First-principles data

Q: What does ωB97M-V//ωB97X-D3(BJ) give for the gas-phase dissociation BEtCl2⁺ → BCl2⁺ + C2H5 (remark: not checked against measurements)?
A: The dissociation energy D_0 is 1.35 eV.

Q: What does r2SCAN+rVV10 give for zincblende GaN with 16.7% Er cation substitution (zero external stress, random alloy modelled by one Ga$_{40}$Er$_8$N$_{48}$ SQS) (remark: not checked against measurements)?
A: The lattice parameter a is 4.605 Å.

Q: What does rev-vdW-DF2//PBE0-D3(BJ) give for the gas-phase reaction HBr → Br + H (remark: not checked against measurements)?
A: The enthalpy change for the reaction at 298 K is 369.3 kJ/mol.

Task: estimate the DD-r2SCAN result for a vacancy on the O sublattice (V$_\text{O}$) in zircon-type HfSiO$_4$ (net magnetization 0 μB (q = 0), 1 μB (q = -1)) (remark: one charge is never the lowest (negative U)).
Answer: generalized coordinate change ΔQ, charge states 0/-1 6.07 amu^½ Å and largest shift in atomic position between the relaxed 0 and -1 charge states 0.42 Å

Q: What does r2SCAN ΔSCF on r2SCAN+rVV10 geometries give for an F atom (bonded to 3 Co of the surface; one of 2 alike) of reacted SF6 (split into F4S (on Co) and 2 × F (on Co)) on uncovered (0001) face of cobalt (coverage 1.19 × 10¹⁴ cm⁻²) (remark: its lab check passed, but had no case like this; other products may be lower)?
A: The BE(F 1s) relative to the Fermi edge with single-line experimental calibration is 683.84 eV.

Task: estimate the RPBE//rev-vdW-DF2 result for the (111) facet of NiSi, Ni/Si-terminated, with adsorbed SiF (lateral cell area: 1.16 nm²) (remark: not checked against measurements; at best metastable in rev-vdW-DF2; lies above a mixture of thinner and denser layers in rev-vdW-DF2).
Answer: average formation energy per adsorbate at a coverage of 12.1 nm⁻², relative to gas-phase HF, SiH$_4$ and H$_2$ -0.68 eV

Task: estimate the RPBE result for Rh_5 cluster on the bare TiN(111) surface with Ti as the outermost layer (lowest-energy geometry found, no chemical reaction with the support) (remark: the same calculation in r2SCAN+rVV10 missed its lab check; a larger cell may hold a lower, longer shape; the slab's magnetism may be an artefact).
Answer: formation energy per atom relative to the bulk metal -0.85 eV, E$_b$/n relative to isolated gas-phase atoms (positive = bound) 5.84 eV and dissociation energy into adsorbed 3-atom and 2-atom clusters 0.18 eV

Q: What does RPBE//rev-vdW-DF2 give for SiCl(CH3)2 adsorbed on W(110) (remark: the same calculation in rev-vdW-DF2 missed its lab check; some starts fell apart, so it may be short-lived)?
A: The E$_f$ (vs. CH$_4$(g), SiH$_4$(g), HCl(g), H$_2$(g)) is -0.70 eV.

Task: estimate the binary-encounter-Bethe (BEB) theory on Hartree-Fock orbitals with an ωB97M-V threshold result for gaseous InCl2(OCH2CF3) (name: dichloro(2,2,2-trifluoroethoxo)indium) (remark: not checked against measurements).
Answer: total electron ionization cross section at 12 eV 0.241 Å², total electron ionization cross section at 15 eV 1.50 Å², total electron ionization cross section at 20 eV 4.39 Å², total electron ionization cross section at 30 eV 9.33 Å², total electron ionization cross section at 50 eV 14.5 Å² and total electron ionization cross section at 70 eV 16.3 Å²

Task: estimate the PBEsol + Landauer transport result for the junction with 2 monolayers of bcc Mo(110) between two fcc Cu(111) electrodes (stacking sequence from the bottom, 10:8:10 surface-cell match, coherency strain at most 1.1%, relative azimuthal rotation of close-packed rows between neighbours 6° then 6°, twin relationship between the leads) (remark: the same calculation in r2SCAN missed its lab check on sharp joins of pure metals; an idealized interface).
Answer: specific resistance (resistance × area) 0.509 fΩ m², mean reflection coefficient for electrons 36.1 % and G/A (Landauer) 0.7088 ×10¹⁵ S/m²

Task: estimate the HSE06 on r2SCAN geometries result for the intrinsic-type stacking fault on the (111) plane of ZnTe (zinc telluride) (space group F$\bar{4}$3m, No. 216) (2% in-plane biaxial compression, periodic images 50 Å apart) (remark: not checked against measurements; a shift away from the gap comes only from the repetition).
Answer: calculated decrease in band gap 0.004 eV, valence band edge shift with respect to the perfect crystal 0.009 eV and conduction band minimum relative to that of the pristine bulk 0.005 eV

Task: estimate the harmonic transition-state theory on RPBE//rev-vdW-DF2 result for H$_2$* + I* → HI* + H* on an Al-terminated Al$_3$Ta(110) slab.
Answer: log10 of the forward rate constant in s⁻¹ at 200 °C, per site at unit coverages -6.5, log10 of the forward rate constant in s⁻¹ at 300 °C, per site at unit coverages -3.6, log10 of the forward rate constant in s⁻¹ at 400 °C, per site at unit coverages -1.6 and 300 °C reverse rate constant per site at unit coverages, log10(k/s⁻¹) 12.6

Q: What does r2SCAN-D4//ωB97X-D3(BJ) give for the gas-phase dissociative ionization e⁻ + BMe2(SiCl3) → BMe(SiCl3) + CH3⁺ + 2 e⁻ (remark: not checked against measurements)?
A: The thermochemical reaction threshold ΔE(0 K) is 14.19 eV.

Task: estimate the r2SCAN+rVV10 result for the reaction Al-O + H2O → Al-OH + H-O of one molecule with one Al-O bond in HfAl$_2$O$_5$ with an amorphous structure (local environment of one typical 1.75 Å bond: 4 O around the attacked Al, 1 Al and 2 Hf around the leaving O, whose remaining bonds make 96° and 126° with that bond) (remark: this method missed its lab check on reaction energies; a learned potential made the glass; other bonds change too; the search is unsure in glasses with a metal; the attacked bond doesn't fully break; includes a lasting rearrangement of the glass).
Answer: ΔG$_{rxn}$ (25 °C, each gas at 1 bar) 0.87 eV, ΔG$_{rxn}$ (400 °C, each gas at 1 bar) 1.50 eV and ΔG$_{rxn}$ (900 °C, each gas at 1 bar) 2.30 eV

Task: estimate the r2SCAN+rVV10 result for Mn adatom on free-standing 1H-WSe$_2$ monolayer with a W monovacancy (in its most strongly bound position).
Answer: h above the central plane of the sheet 0.00 Å, net atomic charge of Mn from Bader analysis 0.93 e, Hirshfeld spin moment of Mn 2.28 μ_B, N↑ − N↓ 1 μ_B and distance of closest approach between Mn and Se atoms 2.42 Å

Task: estimate the optB88-vdW//rev-vdW-DF2 result for SiCl adlayer on Si-terminated C54-TiSi$_2$(111) (lateral cell area: 1.36 nm²) (remark: not checked against measurements; the surface itself rearranges).
Answer: average formation energy per adsorbate at a coverage of 2.9 nm⁻², relative to gas-phase SiH$_4$, HCl and H$_2$ -1.19 eV, average formation energy per adsorbate at a coverage of 4.4 nm⁻², relative to gas-phase SiH$_4$, HCl and H$_2$ -1.17 eV, average formation energy per adsorbate at a coverage of 8.8 nm⁻², relative to gas-phase SiH$_4$, HCl and H$_2$ -1.06 eV and average formation energy per adsorbate at a coverage of 10.3 nm⁻², relative to gas-phase SiH$_4$, HCl and H$_2$ -0.93 eV

Task: estimate the RPBE result for vacancy-assisted diffusion of substitutional Co on Ru sites in Ru (path: the lowest for long-range travel) (remark: a rival form or path lies close; the same calculation in PBEsol missed its lab check).
Answer: pressure derivative of the migration barrier, dE_m/dP 2.0 Å³, strain derivative of the migration barrier for biaxial strain in the (001) plane (tensile positive) -68 meV/%, minimum strain derivative of the migration barrier over orientations, uniaxial stress along [100] (tensile strain positive) -47 meV/% and max. dE_m/dε over orientations (uniaxial stress ∥ [100], tensile ε > 0) 14 meV/%

Task: estimate the rev-vdW-DF2 result for the surface reaction Si$_2$H$_6$_ads + Cl_ads → SiH$_3$SiH$_2$_ads + HCl_ads on Si-terminated tetragonal MoSi$_2$(112) (remark: not checked against measurements).
Answer: reaction energy with each species adsorbed separately 0.60 eV

Q: What does r2SCAN+rVV10 give for one He atom in Zr$_2$Al$_2$O$_7$ with an amorphous structure (transition state at the bottleneck of one cell, in a ring of 2 Al, 2 Zr and 4 O atoms, centered 1.61 Å from the nearest atom of the unperturbed glass, shortest contact He–O 2.04 Å) (remark: a learned potential made the glass; bonds of the glass change)?
A: The ω$_{harm}$ of the guest (highest mode, fixed host) is 790 cm⁻¹ and the guest harm. vib. freq. (2nd highest, glass fixed) is 680 cm⁻¹.

Task: estimate the HSE06 result for the polar Pca2₁ phase of Hf$_{0.5}$Zr$_{0.5}$O$_2$ with 9.38 cat.% Mg and compensating vacancies on 4.69% of O sites (zero external stress, random alloy modelled by one Zr$_{15}$Hf$_{14}$Mg$_3$O$_{61}$ SQS) (remark: not checked against measurements).
Answer: ⟨ε$_∞$⟩ 4.36

Task: estimate the ωB97M-V//r2SCAN+rVV10 result for BF3 adsorbed on bare MgO(100) (coverage 0.71 per nm², intact) (remark: not checked against measurements).
Answer: E$_{ad}$ (negative values indicate attraction to the surface) -2.25 eV

Task: estimate the RPBE//rev-vdW-DF2 result for the reaction Ni(NO)* → Ni* + NO* on Ni-terminated δ-Ni2Si(100) (axes b < a < c) (remark: an earlier saddle may be higher).
Answer: E$_a$ from the adsorbed reactant 0.50 eV

Q: What does r2SCAN+rVV10 on r2SCAN geometries give for an interstitial Ru solute atom in hydrogen-containing amorphous silicon nitride (SiN:H, 20% H) (average of the lowest-energy sites of the cells) (remark: not checked against measurements; the glass is a bond-switching model)?
A: The transition level ε(2+/+) measured from the VBM is 0.84 eV, the transition level ε(+/0) measured from the VBM is 1.25 eV and the transition level ε(0/-) measured from the VBM is 2.43 eV.

Q: What does HSE06 ΔSCF on r2SCAN+rVV10 geometries give for a surface O atom (bonded to 2 H and Hf; donating an H bond to O; 0.2 Å above the adsorbate-free surface's top heavy atom) beside intact adsorbed (3-aminopropyl)triethoxysilane on hydroxylated monoclinic HfO2(-111), with 2.3 terminal OH and 2.3 bridging OH per nm² (coverage 0.76 per nm²) (remark: its lab check passed, but had no case like this; partly dissociated, with a bond stretched by over 18%; a bond of the surface opens)?
A: The O 1s core-electron binding energy (CEBE) from the adsorbate-free substrate's vacuum level on a scale anchored to one measured line is 539.00 eV and the ΔBE(O 1s) vs. the substrate peak is 3.80 eV.

Q: What does a collision-limit estimate on ωB97M(2)//PBE0-D3(BJ) with Lindemann falloff give for the gas-phase reaction Al(N(CH3)2)2(dmap) → Al(N(CH3)2)(dmap) + N(CH3)2 (dmap: 1-dimethylamino-2-propoxide) (remark: not checked against measurements)?
A: The log10 of an upper bound on the rate constant in s⁻¹ at 300 °C, in 100 Pa of N$_2$ is -16.1.

Task: estimate the HSE06 result for a Si–Si defect pair (Si$_\text{Al}$–Si$_\text{Al}$) in AlN (aluminum nitride) (lowest formation energy configuration for each q) (remark: the pair may not be bound; not checked against measurements).
Answer: transition level ε(2+/0) measured from the VBM 4.83 eV, pressure derivative of the (+2/0) level position above the valence-band maximum 21 meV/GPa and pressure derivative of the (+2/0) level depth below the conduction-band minimum 22 meV/GPa

Task: estimate the r2SCAN+rVV10 result for SiH3(NMe2) adsorbed on bare hexagonal La2O3(0001) (coverage 0.83 per nm², intact).
Answer: surface preparation energy (distortion to the adsorption geometry) 0.70 eV, adsorbate distortion energy 2.99 eV, interaction energy of the deformed adsorbate and surface -4.97 eV and nonlocal vdW term of the adsorption energy -0.42 eV

Q: What does r2SCAN+rVV10//rev-vdW-DF2 give for N loss from adsorbed MoNBr$_3$ to give MoBr$_3$* and N* on β-Mo$_2$N(001) with Mo/N termination (remark: the same calculation in rev-vdW-DF2 missed its lab check; the barrier may be far too high, as the path may not begin at the reactant's lowest pose; a reactant or product has no intact minimum)?
A: The E$_a$ from the adsorbed reactant is 1.51 eV.

Q: What does r2SCAN give for a Ga atom (bonded to 4 O; 3.51 Å from the defect) at an O vacancy (charge +2; the missing O was bonded to 1 In and 3 Zn; nearest metals Zn at 2.2 Å, In at 2.3 Å, Zn at 2.5 Å, Zn at 2.5 Å and Zn at 3.4 Å) in a-In–Ga–Zn–O with cation ratio In:Ga:Zn = 3:1:2 (remark: not checked against measurements; a learned potential made the glass; without the cell's charged background, about 0.2 eV higher per unit of positive charge; with the core hole its sign may differ)?
A: The Ga 1s binding energy shift in the initial-state approximation, relative to the Ga mean in the pristine film is -0.24 eV and the initial-state Ga 1s core-level shift (CLS) from the same atom's binding energy in the pristine structure is 0.06 eV.

Task: estimate the r2SCAN result for a Zn atom (bonded to 4 O; 3.50 Å from the defect) at an O vacancy holding two H (charge +2; as one H on metal and a hydroxyl; the missing O was bonded to 1 In and 3 Zn; nearest metals Zn at 1.9 Å, Zn at 2.0 Å, Zn at 2.4 Å, In at 2.6 Å and Ga at 3.1 Å) in a-In–Ga–Zn–O with cation ratio In:Ga:Zn = 1:1:4 (remark: not checked against measurements; a learned potential made the glass; without the cell's charged background, about 0.2 eV higher per unit of positive charge; with the core hole its sign may differ).
Answer: Zn 1s binding energy shift in the initial-state approximation, relative to the Zn mean in the pristine film 0.25 eV and initial-state Zn 1s core-level shift (CLS) from the same atom's binding energy in the pristine structure 0.09 eV

Q: What does r2SCAN give for Ge on Ru's site in RuAl (space group Pm-3m) (remark: not checked against measurements)?
A: The solution energy of Ge relative to bulk Ge and bulk Ru is 0.87 eV.

Task: estimate the rev-vdW-DF2 result for SiH2N(CH3)2 adsorbed on Co/Si-terminated CoSi(100).
Answer: maximum Si-H bond length within the adsorbate 1.74 Å